First-principles data

At the r²SCAN level, trigonal Li3Ni4Sn2 (P-3m1) shows an average volume per atom of 13.2 Å³ per atom.
At the r²SCAN level, theta-Al2O3 (remark: with most of the surface rearranged) shows a particle elongation (Gibbs–Wulff construction) of 1.1, a Wulff shape flatness of 1.413, a largest {hkl} Wulff area fraction of 47 %, a weighted surface energy γ̄ (Wulff shape) of 1.05 J/m^2, a 5 nm particle formation energy of -3.197 eV per atom and a sphericity Ψ of the equilibrium particle shape of 0.81. As measured, Al2O3 (phase not stated) has a mean surface energy of 0.905 J/m² (polycrystal).
According to r²SCAN, tetragonal SmAg4Cd2 (I4/mmm) has a bulk modulus B of 86 GPa.
At the r²SCAN level, cubic TbPt4Ag (F-43m) (remark: 4f moments left out) shows a magnetic moment per atom of 0.00 μB per atom.